Simulation summary

Li3CuGa4S8 in P-4
functional: the study of doping limits (r²SCAN, against HSE06's band edges)
p-type doping limit above the valence-band top: 0.30 eV
n-type doping limit below the conduction-band bottom: 1.11 eV

BaMg3Al2Ge2O10Cl2 in C2, carriers: electrons
functional: hybrid DFT (HSE06)
electron mass in HSE06, in the lightest direction: 0.38 mₑ
electron mass in HSE06, in the heaviest direction: 0.42 mₑ
assured density-of-states mass of the electrons in HSE06: 0.39 mₑ
complexity factor of the electrons in HSE06: 1
assured complexity factor of the electrons in HSE06: 1
least vertical distance from the electrons' band to the next, near its edge, in HSE06: 1.45 eV

Ta15VW16O87Se in R3m
functional: r²SCAN+rVV10
net moment: 0.00 μB per atom

EuHfS3 in Pnma
functional: DFT (r2SCAN)
energy of formation: -2.09 eV per atom